Simulation summary

* V3W2Si3 (space group Ibam): r2SCAN meta-GGA volume 13.4 Å³/atom
* BaZrAs2O8 (space group No. 147): r2SCAN meta-GGA volume 15.7 Å³/atom
* CaAgSeI (space group R-3m): r²SCAN+rVV10 volume 28.9 Å³/atom
* USrBa2As4 (space group No. 10): r²SCAN+rVV10 volume 31.2 Å³/atom
* AcH3S3O12 (space group No. 173): r2SCAN meta-GGA volume 12.8 Å³/atom
* MnNi2Na2O6 (space group No. 12): r²SCAN+U volume 10.6 Å³/atom
* Co9ZrY2 (space group No. 166): r2SCAN meta-GGA volume 14.2 Å³/atom
* RhTaTi (space group No. 12): r2SCAN meta-GGA volume 16.0 Å³/atom
* RbGdCdS3 (space group Cmcm): r²SCAN+rVV10 volume 27.0 Å³/atom
* Nb5Ta2 (space group No. 166): r2SCAN meta-GGA volume 18.0 Å³/atom
* C11H14ClNO2 (space group No. 4): r²SCAN+rVV10 volume 9.2 Å³/atom
* PtCuCl6 (space group No. 12): r²SCAN+rVV10 volume 22.0 Å³/atom
* Hf2Zr8Ti (space group C2/m): r2SCAN meta-GGA volume 22.7 Å³/atom
* PaGaF6 (space group No. 225): r2SCAN meta-GGA volume 25.8 Å³/atom
* HfCr2S4 (space group No. 12): r2SCAN meta-GGA volume 18.4 Å³/atom
* LaAc3N4 (space group Cmmm): r2SCAN meta-GGA volume 20.6 Å³/atom
* PtCa3Sr (space group No. 5): r2SCAN meta-GGA volume 36.5 Å³/atom
* CuErP2 (space group No. 62): r2SCAN meta-GGA volume 16.6 Å³/atom
* Bi2InRb3 (space group No. 72): r²SCAN+rVV10 volume 44.7 Å³/atom
* Cu3Fe4P6O24 (space group No. 2): r²SCAN+U volume 11.0 Å³/atom
* InPt2La5 (space group No. 140): r2SCAN meta-GGA volume 30.1 Å³/atom
* PuK3Sb2Te6 (space group No. 12): r²SCAN+rVV10 volume 35.7 Å³/atom
* Al3Ir2La (space group No. 191): r2SCAN meta-GGA volume 18.1 Å³/atom
* AlInAu2Sc2Li2 (space group No. 115): r2SCAN meta-GGA volume 17.2 Å³/atom
* Sr3Ag5In6 (space group Pmmn): r2SCAN meta-GGA volume 24.8 Å³/atom
* Sn12Ni4La (space group No. 204): r2SCAN meta-GGA volume 22.8 Å³/atom
* Mg13Sc11 (space group No. 65): r2SCAN meta-GGA volume 23.2 Å³/atom
* Ru5Rh7 (space group Cmmm): r2SCAN meta-GGA volume 13.6 Å³/atom
* Al2Cu3Pd (space group No. 70): r2SCAN meta-GGA volume 12.9 Å³/atom
* VSb3(PO4)6 (space group R3): r²SCAN+U volume 13.1 Å³/atom
* PbCPH6Br3 (space group Pm): r²SCAN+rVV10 volume 17.9 Å³/atom
* CrRb2H5 (space group No. 123): r2SCAN meta-GGA volume 18.1 Å³/atom